DFT results

Calculations on Ca on Sn's site in rutile SnO2 [P42/mnm] (charge -1, spin 1/2, about Cs symmetry, nucleus: Sn with 6 O at 1.96 to 2.14 Å, 2.14 Å from the atom with the most spin) with PBEsol on HSE06 geometries (remark: the isotropic part lacks core polarization) yield an isotropic ¹¹⁹Sn hyperfine coupling constant A<sub>iso</sub> of 147 MHz and an axial component b of the tin-119 hyperfine tensor (A∥ = A<sub>iso</sub> + 2b) of 3.35 MHz. With DD-PBE0 on HSE06 geometries, we obtain for a C–Sn defect pair (CO–SnHf) in monoclinic HfO<sub>2</sub> (charge -1, spin 1/2, on the O site with 4 Hf at a mean 2.20 Å, about C1 symmetry, nucleus: Sn with 5 O at 2.05 to 2.34 Å and 1 C at 2.06 Å, part of the defect, 2.06 Å from the atom with the most spin) (remark: this charge is never the stable one; the isotropic part lacks core polarization) an isotropic ¹¹⁹Sn hyperfine coupling constant A<sub>iso</sub> of 618 MHz and an axial component b of the tin-119 hyperfine tensor (A∥ = A<sub>iso</sub> + 2b) of -8.22 MHz.